First-principles data

indium gallium zinc oxide (No. 160), boron at the zinc position, ordered structure, +1 charge state, defect concentration 1×10²⁰ cm⁻³, electron-phonon scattering neglected / r2SCAN + T-matrix and Boltzmann transport (remark: this method missed its lab check on dopants that give free carriers; the defect's scattering is probably a little low; the real, disordered material conducts heat much less well) / mean defect scattering rate of 0.5 THz phonons 0.025 ns⁻¹ / mean defect scattering rate of 1 THz phonons 0.47 ns⁻¹ / mean defect scattering rate of 1.5 THz phonons 3.6 ns⁻¹ / mean defect scattering rate of 2 THz phonons 33 ns⁻¹ / mean defect scattering rate of 3 THz phonons 77 ns⁻¹ / mean defect scattering rate of 4 THz phonons 100 ns⁻¹